First-principles data

* RuAl in Pm-3m, free-standing 2.95 nm thick (110) film, 14 atomic layers, with 7.9 O atoms/nm² adsorbed in an ordered layer on the top face: RPBE on rescaled r2SCAN geometries (remark: functionals differ widely on its moments) largest atomic magnetic moment 0.00 μB
* Ru in P6_3/mmc, suspended 0.47 nm diameter [10-10]-oriented nanowire, 6 atoms in one repeat length: RPBE on rescaled r2SCAN geometries largest atomic magnetic moment 0.79 μB, lowest atomic magnetic moment (negative if opposed to the largest) 0.02 μB, net sum of the atomic magnetic moments (per 6-atom cell) 3.20 μB
* Si in Fd-3m, (111) cleavage with N replacing Si atoms at the fracture plane, N areal density 1.95 nm⁻², i.e. 1 per 4 in-plane primitive cells, uncharged cell, interlayer spacing 2.36 Å at the cut: r²SCAN largest atomic magnetic moment (rigidly separated, far apart) 0.26 μB
* Rh in Fm-3m, free-standing 0.4 nm thick (110) film, 3 atomic layers: PBEsol on rescaled r2SCAN geometries (remark: functionals differ widely on its moments) largest atomic magnetic moment 0.09 μB, lowest atomic magnetic moment (negative if opposed to the largest) 0.07 μB, net sum of the atomic magnetic moments (per 3-atom cell) 0.23 μB